Calculations on the (100) surface of Cu2InAlTe4 [I-4] (6.1 Å film) with DFT-PBEsol yield an E_vac − E_VBM of 4.8 eV.
With hybrid DFT (HSE06), we obtain for the (110) surface of Zr2Pt3Si4 [Cmce] (7.6 Å film) a N(E) within ~0.2 eV of EF of 0.263 states/eV per atom.
With vdW-DF, we obtain for the Zr(Y) defect (9-fold site) in Y2I3 [C2/m] (1/12 substitution) a total spin magnetic moment of the cell of 1 Bohr magnetons and a largest on-site spin moment of 0.853 Bohr magnetons.
With BLYP, we obtain for a Nb4NiInC2(11-20) slab [P-6m2] (film thickness 6.2 Å) (remark: doubtful: it includes the strain energy of another functional's geometry) a surface energy σ of 1.8 J/m^2.
With DFT-PBEsol, we obtain for Ti2PtNiCu2Al2 [P-4m2] a N(E) within ~0.4 eV of EF of 0.480 states/eV per atom.
With r2SCAN+D3(BJ), we obtain for the neutral Ta(Sn) defect (site 1 of 2) in TaSn3S8 [P-3m1] (36-atom supercell, elemental reference states) an E_form of -1.6 eV.
Calculations on BaCuSi [P213] with r2SCAN+SOC (remark: doubtful: it includes the strain energy of another functional's geometry) yield a formation enthalpy of -0.4 eV/atom.
Calculations on a neutral Zr vacancy in Mg3Zr2Ga3 [Pmmm] (32-atom cell, from the pure elements) with vdW-DF-C09 (remark: doubtful: it includes the strain energy of another functional's geometry) yield an E_form of 2.1 eV.
With DFT (LDA), we obtain for Sn2Ge5C [P1] an atomic volume of 22 A^3/atom.
Calculations on Sc3CoZn2 [P4/mmm] with SevenNet-0 (machine-learned potential) yield a formation enthalpy of -0.4 eV/atom.
Calculations on AuSn5P4 [I4/mmm] with PET-MAD-S 1.6 (machine-learned potential) yield a frequency of the lowest Γ-point optical mode (negative values denote imaginary frequencies) of -43.82 cm-1.
With hybrid DFT (HSE06), we obtain for Co3Si2Ge [P-3m1] a magnetization M of 0.5 Bohr magnetons per atom.